## Pt2Si (I4/mmm), 0.2 at.% excess Si
PBEsol + dilute-defect thermodynamics results
remark: the same calculation in r2SCAN missed its lab check on diffusion in compounds; a lower path may exist
c-axis effective activation energy for diffusion mediated by Si vacancies at 300 °C, E_f + E_m: 7.04 eV
effective activation energy for diffusion along c via the Pt antisite-vacancy pair at 300 °C (formation + migration): 11.54 eV
effective activation energy for diffusion along c via the Si antisite-vacancy pair at 300 °C (formation + migration): 1.18 eV
total effective activation energy along c for diffusion by vacancy pairs (divacancies) at 300 °C, formation plus migration: 4.76 eV
effective diffusion activation energy, interstitial Si, c direction, 300 °C, including formation and migration contributions: 2.46 eV

## RhSi (Pnma), 0.2 at.% excess Rh
r2SCAN + dilute-defect thermodynamics results
remark: this method missed its lab check on diffusion in compounds
total effective barrier to diffusion via V_Si in the a direction at 300 °C, formation and migration included: 2.22 eV

## ZrSi (Cmcm), 0.2 at.% excess Si
RPBE + dilute-defect thermodynamics results
remark: the same calculation in r2SCAN missed its lab check on diffusion in compounds; a lower path may exist
effective Arrhenius activation energy at 300 °C for vacancy-mechanism diffusion along [010] via V_Si, vacancy formation included: 8.29 eV
effective Arrhenius activation energy at 300 °C for vacancy-mechanism diffusion along [010] via V_Zr, vacancy formation included: 5.15 eV
Arrhenius activation energy of D_b for the Si antisite-vacancy pair at 300 °C, including defect formation and migration: 3.58 eV
Arrhenius activation energy of D_b for the Zr antisite-vacancy pair at 300 °C, including defect formation and migration: 13.87 eV
effective diffusion activation energy parallel to b at 300 °C, divacancy mechanism, including formation and migration terms: 6.35 eV
E_a^eff (Si_i, b axis, 300 °C), formation + migration: 5.40 eV

## Ta2Si (I4/mcm), 0.2 at.% excess Si
r2SCAN + dilute-defect thermodynamics results
remark: this method missed its lab check on diffusion in compounds
c-axis effective activation energy for diffusion mediated by Si vacancies at 300 °C, E_f + E_m: 5.95 eV
c-axis effective activation energy for diffusion mediated by Ta vacancies at 300 °C, E_f + E_m: 4.90 eV
effective activation energy for diffusion along c via the Ta antisite-vacancy pair at 300 °C (formation + migration): 12.36 eV
total effective activation energy along c for diffusion by vacancy pairs (divacancies) at 300 °C, formation plus migration: 6.88 eV
effective diffusion activation energy, interstitial Si, c direction, 300 °C, including formation and migration contributions: 4.57 eV
effective diffusion activation energy, interstitial Ta, c direction, 300 °C, including formation and migration contributions: 9.85 eV

## VSi2 (P6_222), 0.2 at.% excess V
PBEsol + dilute-defect thermodynamics results
remark: the same calculation in r2SCAN missed its lab check on diffusion in compounds
c-axis effective activation energy for diffusion mediated by Si vacancies at 300 °C, E_f + E_m: 2.26 eV
effective diffusion activation energy, interstitial Si, c direction, 300 °C, including formation and migration contributions: 6.13 eV
effective diffusion activation energy, interstitial V, c direction, 300 °C, including formation and migration contributions: 5.51 eV

## Ti5Si3 (P6_3/mcm), 0.2 at.% excess Si
RPBE + dilute-defect thermodynamics results
remark: the same calculation in r2SCAN missed its lab check on diffusion in compounds
c-axis effective activation energy for diffusion mediated by Si vacancies at 300 °C, E_f + E_m: 5.54 eV
c-axis effective activation energy for diffusion mediated by Ti vacancies at 300 °C, E_f + E_m: 3.13 eV
effective activation energy for diffusion along c via the Ti antisite-vacancy pair at 300 °C (formation + migration): 9.12 eV
total effective activation energy along c for diffusion by vacancy pairs (divacancies) at 300 °C, formation plus migration: 5.64 eV
effective diffusion activation energy, interstitial Si, c direction, 300 °C, including formation and migration contributions: 2.37 eV
effective diffusion activation energy, interstitial Ti, c direction, 300 °C, including formation and migration contributions: 4.14 eV

## TiSi2 (Fddd), 0.2 at.% excess Si, with a the shortest axis and c the longest
PBEsol + dilute-defect thermodynamics results
remark: the same calculation in r2SCAN missed its lab check on diffusion in compounds
total effective barrier to diffusion via V_Si in the a direction at 300 °C, formation and migration included: 4.16 eV
total effective barrier to diffusion via V_Ti in the a direction at 300 °C, formation and migration included: 4.48 eV
effective activation energy for Si interstitial-mediated diffusion along the a axis at 300 °C (formation + migration): 1.59 eV
effective activation energy for Ti interstitial-mediated diffusion along the a axis at 300 °C (formation + migration): 6.91 eV

## PdSi (Pnma), 0.2 at.% excess Si
RPBE + dilute-defect thermodynamics results
remark: the same calculation in r2SCAN missed its lab check on diffusion in compounds
c-axis effective activation energy for diffusion mediated by Si vacancies at 300 °C, E_f + E_m: 2.40 eV
effective diffusion activation energy, interstitial Pd, c direction, 300 °C, including formation and migration contributions: 3.95 eV
effective diffusion activation energy, interstitial Si, c direction, 300 °C, including formation and migration contributions: 2.30 eV

## W5Si3 (I4/mcm), 0.2 at.% excess Si
PBEsol + dilute-defect thermodynamics results
remark: the same calculation in r2SCAN missed its lab check on diffusion in compounds; a lower path may exist
in-plane (⟂ c) effective diffusion activation energy at 300 °C, Si vacancy mechanism, including formation and migration terms: 7.57 eV
Q_eff ⊥ c (300 °C, Si antisite-vacancy pair, formation + migration): 4.31 eV
Q_eff ⊥ c (300 °C, W antisite-vacancy pair, formation + migration): 9.21 eV
effective activation energy for W interstitial-mediated diffusion in the basal plane at 300 °C (formation + migration): 7.61 eV

## ZrSi2 (Cmcm), 0.2 at.% excess Zr
RPBE + dilute-defect thermodynamics results
remark: the same calculation in r2SCAN missed its lab check on diffusion in compounds
effective Arrhenius activation energy at 300 °C for vacancy-mechanism diffusion along [010] via V_Si, vacancy formation included: 1.50 eV
E_a^eff (Si_i, b axis, 300 °C), formation + migration: 5.02 eV

## Hf2Si (I4/mcm), 0.2 at.% excess Hf
PBEsol + dilute-defect thermodynamics results
remark: the same calculation in r2SCAN missed its lab check on diffusion in compounds; a lower path may exist
in-plane (⟂ c) effective diffusion activation energy at 300 °C, Si vacancy mechanism, including formation and migration terms: 6.85 eV
Q_eff ⊥ c (300 °C, Hf antisite-vacancy pair, formation + migration): 5.71 eV
Q_eff ⊥ c (300 °C, Si antisite-vacancy pair, formation + migration): 12.65 eV
Q_eff for basal-plane diffusion via divacancies at 300 °C, E_f + E_m: 6.48 eV
effective activation energy for Hf interstitial-mediated diffusion in the basal plane at 300 °C (formation + migration): 6.12 eV
effective activation energy for Si interstitial-mediated diffusion in the basal plane at 300 °C (formation + migration): 8.24 eV

## Zr2Si (I4/mcm), 0.2 at.% excess Zr
RPBE + dilute-defect thermodynamics results
remark: the same calculation in r2SCAN missed its lab check on diffusion in compounds; a lower path may exist
in-plane (⟂ c) effective diffusion activation energy at 300 °C, Si vacancy mechanism, including formation and migration terms: 5.53 eV
Q_eff ⊥ c (300 °C, Si antisite-vacancy pair, formation + migration): 11.29 eV
Q_eff ⊥ c (300 °C, Zr antisite-vacancy pair, formation + migration): 4.84 eV
Q_eff for basal-plane diffusion via divacancies at 300 °C, E_f + E_m: 5.73 eV
effective activation energy for Si interstitial-mediated diffusion in the basal plane at 300 °C (formation + migration): 7.11 eV
effective activation energy for Zr interstitial-mediated diffusion in the basal plane at 300 °C (formation + migration): 5.26 eV